- zinc-blende ZnS [No. 216], S antisite on the Zn site (SZn), charge +2, atom: S with 3 S at 1.99 to 2.45 Å, part of the defect: r²SCAN ΔSCF (remark: such values missed their lab check, which had only other elements) core-level S 2p binding-energy shift (relative to the perfect crystal) 2.23 eV, initial-state part of the S 2p shift (relative to the perfect crystal) 2.34 eV, final-state (screening) part of the S 2p shift (relative to the perfect crystal) -0.11 eV